Computed values

1. Zn₄PtMg in P6/mmm: DFT (r2SCAN) quadrupole coupling size (Zn) 8.26 MHz, highest NQR line (Zn) 2.48 MHz
2. Al₂GeTe₄ in I4̄: r2SCAN+rVV10 (remark: elastically unstable) elastic constant (C11) 40.7 GPa, elastic constant (C12) 18.6 GPa, elastic constant (C13) 26.2 GPa, elastic constant (C33) 32.7 GPa, elastic constant (C44) 4.0 GPa, elastic constant (C66) -10.2 GPa
3. AuRb₄ICl₂ in P2/m: r2SCAN+rVV10 shifted to the HSE06 gap refractive index at 589 nm (perpendicular to the ab plane) 1.81, refractive index at 589 nm (along a) 1.82, refractive index at 589 nm (along b) 1.83
4. MgIrSb in F-43m: DFT (r2SCAN) elastic constant (C11) 172 GPa, elastic constant (C12) 96.8 GPa, elastic constant (C44) 42.4 GPa
5. Be₁₇Zr₂ in R3̄m: DFT (r2SCAN) colour CIELAB (L*) 77, colour CIELAB (a*) 0.00, colour CIELAB (b*) 3, colour CIELAB (C*) 3
6. C₁₇H₁₅NO₃ in P1̄: r2SCAN+rVV10 electrons per atom (filled shells, N 2p) 2.6, band centre from the valence band top (filled shells, N 2p) -7.16 eV
7. CaPdCuGe2 in I-4m2: DFT (r2SCAN) resistivity times mean free path along worst axis 12.4 ×10⁻¹⁶ Ω m²
8. Zn₂RuY in P2₁/m: DFT (r2SCAN) states at the Fermi level per eV per atom of its element (Y 4d) 0.60, states at the Fermi level per eV per atom of its element (Ru 4d) 0.89, states at the Fermi level per eV per atom of its element (Zn 3d) 0.015
9. MnNaGe₂O₆ in C2/c: r2SCAN with spin–orbit coupling magnetic anisotropy constant 1.00 MJ/m³, magnetic anisotropy energy 0.73 meV per magnetic atom, magnetic anisotropy field 6.3 T, magnetic hardness parameter 2.80, bound on the energy product 32 kJ/m³, spin magnetisation 0.40 T
10. Sc8In2Ga in Immm: DFT (r2SCAN) magnetic moment 0.45 μB/atom
11. In5Sn4Bi2 in C2/m: DFT (r2SCAN) colour CIELAB (L*) 95, colour CIELAB (a*) 0.00, colour CIELAB (b*) 1, colour CIELAB (C*) 1
12. YRu2AlC in Cmcm: DFT (r2SCAN) electrons per atom (filled shells, C 2p) 3.0, band centre from the Fermi level (filled shells, C 2p) -4.34 eV
13. Nb2RuPd in P4/mmm: DFT (r2SCAN) unscreened plasma energy of free electrons 5.50 eV, least unscreened plasma energy over polarisations 3.83 eV, lowest plasmon 12.08 eV, plasmonic quality −ε1/ε2 at 633 nm 0.07, sunlight absorbed by an opaque piece 34 %, daylight through a 10 nm film 13 %
14. CePuH2I4 in P-6m2: r2SCAN+rVV10 calculated least direct gap 0.29 eV
15. Ba3PtAs4 in Immm: r2SCAN+rVV10 field gradient Vzz (As) 24.1 ×10²¹ V/m², field gradient's asymmetry (As) 0.64, quadrupole coupling size (As) 181 MHz, highest NQR line (As) 96.7 MHz
16. Ca2La6CoRu in Fm-3m: DFT (r2SCAN) log moment slope with log volume 11.6, hydrostatic bulk modulus 33.7 GPa